Simulation summary

[sX-LDA] rhombohedral NiPtO₃ in R3̄, no. 148: computed Eg = 3.64 eV
[PBEsol] tetragonal Mg₅Zr₄ in I4/mmm, no. 139, +2% equibiaxial strain in (110): average DOS within approximately ±0.2 eV of the Fermi level = 0.733 states/eV per atom, E(ε) − E(0) = 4.475 meV atom⁻¹, mean biaxial stress (tension positive) = 1.565 GPa
[WC] tetragonal K₂SeCl₂Br₄ in I4/m, no. 87 (remark: doubtful: it includes the strain energy of another functional's geometry): formation enthalpy = -1.14 eV/atom
[PBEsol] AgGa6Sn in Cmmm, P4/mmm order: average DOS within approximately ±0.4 eV of the Fermi level = 0.374 states/eV per atom
[PBEsol] AuTaBr6 in R-3: conduction-band effective mass = 0.89 m₀
[PBEsol] trigonal Ca₂ZnO₃ in P3̄m1, no. 164: average volume per atom = 12.2 A^3/atom
[LDA] tetragonal LiCdBN₂ in I4̄m2, no. 119, lattice parameters set to LiMgBN₂ values: computed Eg = 1.65 eV
[r²SCAN+D3(BJ)] orthorhombic Mo₃Pt₅ in Pbam, no. 55: formation enthalpy = -0.23 eV/atom
[BEEF-vdW] orthorhombic Pt₅Ga₃ in Pbam, no. 55: average DOS within approximately ±0.4 eV of the Fermi level = 0.321 states/eV per atom
[TPSSh] cubic Fr₂KInCl₆ in Fm3̄m, no. 225: computed Eg = 4.76 eV
[HSE06] monoclinic Cd₄HgS₄Te in Cm, no. 8, +1.6% equibiaxial strain in (001): computed Eg (direct) = 1.069 eV, E(ε) − E(0) = 2.499 meV atom⁻¹, mean biaxial stress (tension positive) = 0.991 GPa
[PBEsol] rhombohedral Cd₅Hg₂Se₇ in R3m, no. 160: average volume per atom = 28.5 A^3/atom
[PBEsol] monoclinic Sc₄SiGeSe₂ in P2/m, no. 10: average DOS within approximately ±0.2 eV of the Fermi level = 0.253 states/eV per atom
[PBEsol] monoclinic Zn₄HgS₄Te in Cm, no. 8: conduction-band effective mass = 0.10 m₀
[PBEsol] tetragonal Ta₂RuCo in P4/mmm, no. 123: average volume per atom = 14.7 A^3/atom
[PBEsol] tetragonal W₂MnPtNi₂ in P4mm, no. 99, -1.6% equibiaxial strain in (100): net spin moment = 0.00 μB/atom
[r2SCAN] cubic titanium monosilicide in Pm3̄m, no. 221: computed Eg = 0.00 eV; vs expt.: TiSi (Pnma): band gap = 0 eV (metallic, no gap)
[LDA] orthorhombic Mo₅V₃ in Cmmm, no. 65: computed Eg = 0.00 eV
[HSE06] tetragonal CaAg₆Sn₂ in P4/mmm, no. 123: average volume per atom = 21.8 A^3/atom
[PBEsol] Hf3Ti2C2N3 in R3m: ρ_calc = 10.61 g cm⁻³, nearest-neighbor distance averaged over all atoms = 2.203 Å, unit-cell parameter a = 3.146 Å, c-axis length = 38.19 Å, mean distance between the titanium site and the 6 closest atoms = 2.185 Å
[CHGNet 0.3.0 (machine-learned potential)] tetragonal CdNiOS in P4/nmm, no. 129: average volume per atom = 16.5 A^3/atom
[PET-MAD-S 1.6 (machine-learned potential)] rhombohedral Hg₃Zn₂Se₅ in R3m, no. 160: formation enthalpy = -0.47 eV/atom
[PET-OMat-S (machine-learned potential)] rhombohedral Ga₃Al₅As₃Sb₅ in R3m, no. 160 (remark: without LO-TO splitting): highest phonon wavenumber at q = 0 (without LO–TO splitting) = 352 1/cm
[MACE-MPA-0+D3(BJ) (machine-learned potential)] bromoform (CHBr3) in P63 (remark: without LO-TO splitting): highest phonon wavenumber at q = 0 (without LO–TO splitting) = 3097 1/cm